Computed values

MgSnO2 [P3m1], on the lattice of MgZnO2; DFT (PBEsol); calculated band gap 0.00 eV